Compound	Space group	System	Functional	Remark	Result
Co4As3PSeS3	R3	-	HSE06 hybrid DFT	-	ΔH_f -0.49 eV per atom
Sr1 Zn5	P6/mmm	-	r2SCAN meta-GGA	without LO-TO splitting	highest-frequency Γ mode without LO–TO splitting 207 cm-1
Al1 Ga3 O8 Ti1	Cm	under 5 GPa	HSE06 hybrid DFT	-	calculated E_g^dir 4.390 eV
NiSnF6	R-3	-	HSEsol	-	magnetic moment 0.25 Bohr magnetons per atom